Computed values

a-In–Ga–Zn–O with cation ratio In:Ga:Zn = 3:2:1, In atom (bonded to 6 O; 3.84 Å from the defect) at an O vacancy holding two H (charge 0; as two H on metals; the missing O was bonded to 1 In, 1 Ga and 1 Zn; nearest metals Ga at 1.8 Å, Zn at 1.9 Å, In at 2.2 Å, Ga at 3.2 Å and Ga at 3.5 Å)
functional: r2SCAN
remark: not checked against measurements; a learned potential made the glass; with the core hole its sign may differ
initial-state chemical shift of the In 1s binding energy from its mean in the defect-free film: -0.01 eV
initial-state In 1s core-level shift (CLS) from the same atom's binding energy in the pristine structure: -0.03 eV

indium zinc oxide (amorphous, 5 In per 1 Zn), In atom (bonded to 6 O; 2.18 Å from the defect) at an O vacancy (charge +2; the missing O was bonded to 4 In; nearest metals In at 2.2 Å, In at 2.2 Å, In at 2.4 Å, In at 2.4 Å and In at 3.0 Å)
functional: r2SCAN
remark: not checked against measurements; a learned potential made the glass; without the cell's charged background, about 0.2 eV higher per unit of positive charge; with the core hole its sign may differ
initial-state chemical shift of the In 1s binding energy from its mean in the defect-free film: 0.05 eV
initial-state In 1s core-level shift (CLS) from the same atom's binding energy in the pristine structure: -0.15 eV